Calculated properties

Q: What does DD-PBE0 on HSE06 geometries give for the Ca–H complex (Ca_Al–H_i) in wurtzite AlN (charge -1, spin 1/2, about Cs symmetry, nucleus: N with 4 Al at 1.90 to 1.94 Å, 2.29 Å from the atom with the most spin) (remark: this charge is never the stable one)?
A: The isotropic ¹⁴N hyperfine coupling a is 10.3 MHz, the axial ¹⁴N hyperfine coupling b (A∥ = a + 2b) is 3.28 MHz, the quadrupole coupling eQVzz/h of ¹⁴N is 0.14 MHz and the net spin on the atom (in its Voronoi cell) is 0.059 electrons.

Q: What does r²SCAN on HSE06 geometries give for the Be–C complex (Be_B–C_N) in hexagonal BN (at the measured lattice, charge 0, spin 1, about C2v symmetry, nucleus: N with 2 B at 1.41 to 1.42 Å and 1 Be at 1.51 Å, 2.75 Å from the atom with the most spin, mean of 2 alike) (remark: the ground state is unsure; in a test radical the isotropic part was over 25% off the all-electron value)?
A: The isotropic ¹⁴N hyperfine coupling a is 4.24 MHz and the axial ¹⁴N hyperfine coupling b (A∥ = a + 2b) is 1.37 MHz.